Computed values

Task: estimate the PBEsol result for Fe8Ir (I4/mmm) (remark: doubtful).
Answer: heat of formation 0.03 eV atom⁻¹

Q: What does PET-MAD-S 1.6 (machine-learned potential) give for TaWAs3 (C2/m)?
A: The heat of formation is -0.28 eV atom⁻¹.

Q: What does PBEsol give for Lu4SO7 (Cm)?
A: The heat of formation is -2.65 eV atom⁻¹.

Q: What does LDA give for Ga2Cu2Y (P4/nmm)?
A: The heat of formation is -0.49 eV atom⁻¹.

Task: estimate the r2SCAN result for WTi2 (I4/mmm).
Answer: heat of formation 0.06 eV atom⁻¹

Q: What does optPBE-vdW give for AlGa4As4Sb (R3m) (remark: doubtful: it includes the strain energy of another functional's geometry)?
A: The heat of formation is -0.31 eV atom⁻¹.

Q: What does r2SCAN+rVV10 give for Ni2YMgSi2 (P-3m1) (remark: doubtful: it includes the strain energy of another functional's geometry)?
A: The heat of formation is -0.66 eV atom⁻¹.

Q: What does PBEsol give for Pd2Co3Fe2 (C2/m)?
A: The heat of formation is 0.07 eV atom⁻¹.

Task: estimate the optB88-vdW result for SnZr4Se10 (C2/m) (remark: doubtful: it includes the strain energy of another functional's geometry).
Answer: heat of formation -1.22 eV atom⁻¹

Task: estimate the HSE06 result for Mg6S5Se (R3).
Answer: heat of formation -1.53 eV atom⁻¹

Task: estimate the rVV10 result for a nanosheet of Bi2PoSe2 (R3m) (1L).
Answer: heat of formation -0.21 eV atom⁻¹

Task: estimate the r2SCAN result for AuIr2Ta2 (P4/mbm).
Answer: heat of formation -0.46 eV atom⁻¹

Q: What does MACE-MPA-0 (machine-learned potential) give for CdZn3Se2Te2 (Cm)?
A: The heat of formation is -0.58 eV atom⁻¹.

Q: What does r2SCAN give for Pd4Se (P-42_1c)?
A: The heat of formation is -0.17 eV atom⁻¹.

Task: estimate the PBEsol result for Hf3TiNi4Ga2Bi2 (C2).
Answer: heat of formation -0.50 eV atom⁻¹

Q: What does PBEsol give for Pt5NiGeSi2 (Amm2)?
A: The heat of formation is -0.53 eV atom⁻¹.

Q: What does r2SCAN+D3(BJ)-ATM give for Rh5Ge3 (Pbam) (remark: doubtful: it includes the strain energy of another functional's geometry)?
A: The heat of formation is -0.49 eV atom⁻¹.

Task: estimate the r2SCAN result for Ca2Bi2O7 (Imma).
Answer: heat of formation -1.89 eV atom⁻¹

Q: What does PET-OMAD-S (machine-learned potential) give for AuSrAs (I4_1md)?
A: The heat of formation is -0.88 eV atom⁻¹.

Q: What does r2SCAN+D3(BJ)-ATM give for AlInS3 (C2/m)?
A: The heat of formation is -0.98 eV atom⁻¹.

Task: estimate the PET-OMAD-S (machine-learned potential) result for Pd3Pt2Y (R-3m).
Answer: heat of formation -0.60 eV atom⁻¹

Q: What does LDA give for a nanosheet of Mo2S3Te (Pmc2_1) (1L) (remark: doubtful: it includes the strain energy of another functional's geometry)?
A: The heat of formation is -0.79 eV atom⁻¹.

Q: What does PBEsol give for ZnCu2GeTeSe3 (P1)?
A: The heat of formation is -0.28 eV atom⁻¹.

Task: estimate the r2SCAN result for CaIrAl5Ga (P4mm).
Answer: heat of formation -0.55 eV atom⁻¹

Q: What does PET-OMat-S+D3(BJ) (machine-learned potential) give for PtI2Br (C2/c)?
A: The heat of formation is -0.44 eV atom⁻¹.

Task: estimate the r2SCAN+rVV10 result for a sheet of GeSbSe (C2/m) (1 layer) (remark: doubtful: it includes the strain energy of another functional's geometry).
Answer: heat of formation 0.02 eV atom⁻¹

Q: What does HSE06 give for CaTe3O8 (C2/c)?
A: The heat of formation is -1.39 eV atom⁻¹.

Task: estimate the HSE06 result for Au4Sr2Ba2AsP3 (C2).
Answer: heat of formation -0.88 eV atom⁻¹

Q: What does LDA give for a sheet of PtSn2Nb2S10 (Cm) (1 layer) (remark: doubtful: it includes the strain energy of another functional's geometry)?
A: The heat of formation is -0.71 eV atom⁻¹.

Task: estimate the HSE06 result for Ba2Sb3AsP2 (P1).
Answer: heat of formation -0.63 eV atom⁻¹

Q: What does PBEsol give for Ag3CuBa2O4 (C2/m)?
A: The heat of formation is -1.21 eV atom⁻¹.

Q: What does r2SCAN give for VTiC (I-42d)?
A: The heat of formation is -0.67 eV atom⁻¹.